monoclinic NbWMoS<sub>6</sub> (space group Cm) by r²SCAN+D3(BJ) → crystallographic density D<sub>x</sub> 5.715 g/cm³, average nearest-neighbor distance 2.407 Å, lattice parameter along the a axis 12.21 Å, b 3.236 Å, lattice parameter c 9.600 Å, conventional-cell β 120.0 °
rhombohedral K<sub>3</sub>ScCl<sub>6</sub> (space group R-3) by PET-OMat-S (machine-learned potential) → E<sub>form</sub> -2.23 eV per atom
NbVAl (space group Imma) by MS-PBEl → DOS within ~0.2 eV of E<sub>F</sub> 0.853 states/eV per atom
trigonal TiMoGeC<sub>3</sub> (space group P3m1), +1.6% (0001) biaxial strain by GGA-PBEsol → minimum optical phonon frequency ω<sub>min</sub> at the Γ point (imaginary modes negative) 61.37 cm⁻¹
SnC (space group P42/mnm) by rev-vdW-DF2 → atomic volume 17.2 Å³/atom
2H-niobium disulfide, +2% strain applied along the [11-20] axis by r²SCAN+D3(BJ) → lattice parameter along the a axis 3.332 Å, lattice parameter c 11.92 Å, crystallographic density D<sub>x</sub> 4.491 g/cm³, average nearest-neighbor distance 2.467 Å, min. Nb–1NN distance 2.467 Å, longest Nb bond length in the first coordination shell 2.483 Å [measured: unstrained NbS2 (hexagonal, P63/mmc): density = 4.41 g/cm³; unstrained NbS2 (hexagonal, two-layer, P63/mmc): a = 3.31, c = 11.89 Å]
ScIn3N4 (space group P-43m) by HSE06 hybrid DFT → atomic volume 15.2 Å³/atom
tetragonal HfRhPtAl (space group I-4m2) by LDA (VWN) → theoretical electronic band gap 0.00 eV
2H-molybdenum ditelluride, -2% (0001) biaxial strain by rev-vdW-DF2 → total energy per atom referenced to zero strain 10.71 meV/atom, average in-plane stress (tensile positive) -3.230 GPa
orthorhombic Y<sub>2</sub>WN<sub>4</sub> (space group Fddd) by r2SCAN meta-GGA → static dielectric constant κ 17.9
cubic Ru<sub>3</sub>Pt (space group Pm-3m) by DFT-LDA → DOS within ~0.4 eV of E<sub>F</sub> 0.988 states/eV per atom
tetragonal LaOsGe<sub>3</sub> (space group I4mm) by r2SCAN meta-GGA → theoretical electronic band gap 0.00 eV
rhombohedral Lu<sub>2</sub>ZnTiO<sub>6</sub> (space group R-3), cell parameters taken from La<sub>2</sub>ZnTiO<sub>6</sub> by MS-B86bl (remark: doubtful: the cell isn't fully relaxed) → theoretical min. direct gap 3.422 eV
V3Pd2 (space group I4/mmm) by r2SCAN meta-GGA → atomic volume 13.9 Å³/atom
Ti4NbCo (space group P4/mmm) by HSEsol (remark: doubtful) → atomic volume 15.7 Å³/atom
tetragonal Mo<sub>8</sub>Pd (space group I4/mmm) by SG4 → E<sub>form</sub> 0.11 eV per atom
rhombohedral YLuPdZnO<sub>6</sub> (space group R3) by WC → atomic volume 11.6 Å³/atom
rhombohedral Mg<sub>2</sub>AsH (space group R-3m) by HSE06+BSE → BSE refractive index at 589 nm 2.888
rhombohedral NaGeSb (space group R3m) by GGA-PBEsol → E<sub>form</sub> -0.18 eV per atom
orthorhombic Mg<sub>3</sub>Hf<sub>2</sub>TiIr<sub>3</sub>Al<sub>3</sub> (space group Imm2), -0.75% (001) biaxial strain by r2SCAN meta-GGA → lattice parameter along the a axis 4.444 Å, b 13.32 Å, lattice parameter c 6.403 Å, crystallographic density D<sub>x</sub> 9.947 g/cm³, average nearest-neighbor distance 2.692 Å, min. Al–1NN distance 2.701 Å
trigonal TaZrC (space group P31m) by r2SCAN meta-GGA → electrical resistivity at 300 K 120.7 μΩ-cm
monoclinic Pb<sub>2</sub>TiF<sub>8</sub> (space group C2/m) by vdW-DF-cx → theoretical electronic band gap 3.01 eV
orthorhombic Cd<sub>2</sub>SnS<sub>3</sub> (space group Immm) by GGA-PBEsol → atomic volume 21.0 Å³/atom
trigonal Mo<sub>3</sub>Cu<sub>2</sub>Al<sub>3</sub> (space group P3m1) by HSE06 hybrid DFT (remark: doubtful: it includes the strain energy of another functional's geometry) → E<sub>form</sub> 0.08 eV per atom
L12 Mn<sub>3</sub>Pt (space group Pm-3m), -1.2% strain applied along the [110] axis by PET-OMat-S (machine-learned potential) → total energy per atom referenced to zero strain 1.515 meV/atom, stress along the uniaxial loading direction (positive for tension) -3.210 GPa
Sc3Ir3Rh3Al2Ga (space group Imm2) by AM05 (remark: doubtful: it includes the strain energy of another functional's geometry) → ΔE<sub>mix</sub> vs. F-43m ScIrRhGa and F-43m ScIrRhAl -0.804 meV/atom
MnAl (space group P4/mmm), at 5 GPa by HSE06 hybrid DFT → theoretical electronic band gap 0.00 eV
tetragonal Pd<sub>5</sub>Ni (space group P4/mmm) by r2SCAN meta-GGA → atomic volume 14.3 Å³/atom
monoclinic Fr<sub>2</sub>K<sub>2</sub>BrCl<sub>3</sub> (space group Pm) by GGA-PBEsol → static dielectric constant κ 6.2
orthorhombic AgCu<sub>2</sub>PS<sub>4</sub> (space group Pmn2<sub>1</sub>), +2.4% strain applied along the [010] axis by r2SCAN meta-GGA → atomic volume 18.6 Å³/atom
InGa2B2Sb5 (space group R3m) by GGA-PBEsol (remark: without LO-TO splitting) → top zone-centre optical mode 537 cm⁻¹
tetragonal AgCuCdGeS<sub>4</sub> (space group I-4) by r2SCAN meta-GGA → minimum optical phonon frequency ω<sub>min</sub> at the Γ point (imaginary modes negative) 44.55 cm⁻¹